## a-SiO2 with 4.1 OH/nm², reaction O-H* + SiHMe(OEt)2 → O-SiHMe(OEt)* + EtOH (first ligand exchange), surface cell area 1.45 nm²
r2SCAN+rVV10 results
remark: one patch of a glass that a learned potential made
length of the new Si-O bond in the product: 1.63 Å